First-principles data

r²SCAN gives YRh3O6 in Cmmm, No. 65 a density of states at the Fermi level of 0.27 per eV per atom. r²SCAN gives La2AgZn3Sn4 in P-4m2, No. 115 a density of states at the Fermi level of 0.25 per eV per atom. r²SCAN predicts that Cu8AgAl4 in Pmm2, No. 25 has a density of states at the Fermi level of 0.24 per eV per atom. r²SCAN gives V3Ru4Ge in Pmmm, No. 47 a density of states at the Fermi level of 0.86 per eV per atom.